First-principles data

| Compound | Symmetry | System | Theory | Result |
|---|---|---|---|---|
| K3Ta2NbO9 | P-3m1, no. 164 | - | r²SCAN | density ρ 6.229 g/cm³; mean nearest-neighbour distance 2.160 Å; unit cell dimension a 5.646 Å; c-axis lattice parameter 6.915 Å; avg. NN distance at the Nb site (6 neighbors) 1.998 Å |
| NaLuO2 | P6_3/mmc, no. 194 | - | r²SCAN | density ρ 7.184 g/cm³; mean nearest-neighbour distance 2.309 Å; unit cell dimension a 3.314 Å; c-axis lattice parameter 11.18 Å; avg. NN distance at the Na site (6 neighbors) 2.511 Å |
| MgCd2S2Te | P3m1, no. 156 | at 6 gigapascals | HSE06 | unit cell dimension a 4.126 Å; c-axis lattice parameter 10.22 Å; density ρ 4.861 g/cm³; mean nearest-neighbour distance 2.501 Å; shortest center-to-vertex distance in the Te coordination polyhedron 2.690 Å; maximum first-shell Te–neighbour separation r_max 2.693 Å |
| RaMgPH | P3m1 | on the lattice of RaMgAsH | PBEsol | lowest zone-center optical phonon frequency (negative if imaginary) 111.2 cm^-1 |